When the platinum tin oxide PtSnO4 (I41md, tetragonal) is calculated with HSE, the calculated least direct gap is 2.72 eV, the density is 9.21 g/cm³ and the energy above competing phases is 6 meV/atom.